beta-diniobium nitride (11-21) surface by DFT-r2SCAN -> work function 4.1 eV
PrPt2 (space group Fd-3m), (331) surface by DFT-r2SCAN -> work function 3.4 eV
ThIr<sub>4</sub>Pt<sub>8</sub> (110) surface (space group I4/mmm) by DFT-r2SCAN -> work function 5.8 eV
Pd<sub>2</sub>TaGa (111) surface (space group Fm-3m) by DFT-r2SCAN -> work function 4.9 eV
IrSiTe (110) surface (space group C2/c) by r²SCAN+rVV10 -> work function 4.8 eV
zirconium digermanide (ZrGe<sub>2</sub>) (space group P6<sub>2</sub>22), (10-10) surface plane by DFT-r2SCAN -> work function 3.7 eV
SrTaO<sub>3</sub> (001) surface (space group Pnma) by DFT-r2SCAN -> work function 3.2 eV
Ca3Ru2O7 (space group Cmc21), (100) surface by r²SCAN+rVV10 -> work function 2.6 eV
TiTa<sub>2</sub> (100) surface (space group P4<sub>2</sub>/mnm) by DFT-r2SCAN -> work function 3.7 eV
ordered YGe<sub>0.5</sub>Si<sub>0.5</sub> (10-2) surface (space group P2<sub>1</sub>/m) by DFT-r2SCAN -> work function 3.0 eV
FeCoP (101) surface (space group Pnma) by DFT-r2SCAN -> work function 4.5 eV
Co<sub>3</sub>BeSi<sub>2</sub> (131) surface (space group Cmmm) by DFT-r2SCAN -> work function 5.0 eV